First-principles data

amorphous HfO2 with 6.7 OH per nm², reaction Hf(NMe2)4 → HfC8H24N4(H)* (in which the surface's O-H bond parts, with what it took from the surface in brackets; Hf(NMe2)4 = tetrakis(dimethylamido)hafnium) at a full inhibitor layer of 1-octanethiol (bound by OctSH + OH* → C8H17S* + H2O; 4.2 per nm²), 1.19 nm² cell, gas at 10 Pa | transition-state theory on ωB97M-V//r²SCAN+rVV10 (remark: not checked against measurements; from a constrained structure, not a true saddle; one patch of a glass that a learned potential made; with estimated vibrations) | log10 of the rate constant from the adsorbed state in s⁻¹ at 250 °C -24.6